Computed values

Task: estimate the optPBE-vdW result for Zr<sub>3</sub>PdNi<sub>3</sub>P<sub>4</sub> (Pm, no. 6) (remark: doubtful: it includes the strain energy of another functional's geometry).
Answer: formation energy from the elements -0.96 eV per atom

Task: estimate the MS-B86bl result for W substituting for Zr in ZrRuRhGa (F-43m) (1 in 8).
Answer: mean density of states in a window of roughly ±0.4 eV centred on E<sub>F</sub> 0.429 states/eV per atom

Q: What does r2SCAN give for As substituting for Se (next to 3 Cr and 1 Mn) in AgCr4MnSe8 (I-4m2) (1 in 16)?
A: The lattice parameter along the a axis is 7.528 Å, the length of lattice vector c is 10.64 Å, the average distance from the dopant site to its 4 nearest neighbors is 2.537 Å and the relative change in mean atomic volume is -0.512 %.

Task: estimate the LDA+U result for MnNiF<sub>6</sub>(11-20) (R-3, no. 148) (9.9 Å slab).
Answer: largest local spin magnetic moment μ<sub>spin</sub> 3.291 Bohr magnetons

Q: What does PBEsol give for Nb<sub>24</sub>Te<sub>7</sub>Br (R3, no. 146) (small pair separation) (remark: doubtful)?
A: The E(pair) − E(isolated defects) is 0.005 eV.

Q: What does HSE06 give for the (100) surface of IrSbS (Pca21) (12.1 Å film)?
A: The valence band maximum below the vacuum level is 5.29 eV.

Task: estimate the PET-OMat-S (machine-learned potential) result for a neutral vacant barium site (Va<sub>Ba</sub>) (site 1 of 3) in ordered BaSe<sub>0.25</sub>Te<sub>0.75</sub> (Pmmm, no. 47) (32-atom supercell, elemental reference states).
Answer: formation enthalpy 5.55 eV

Q: What does AM05 give for substitutional zirconium on the tantalum site (Zr<sub>Ta</sub>) in Ta<sub>3</sub>Zn<sub>2</sub>N (P4<sub>1</sub>32, no. 213) (1-in-12 replacement) (remark: doubtful: it includes the strain energy of another functional's geometry)?
A: The substitutional energy is -0.25 eV.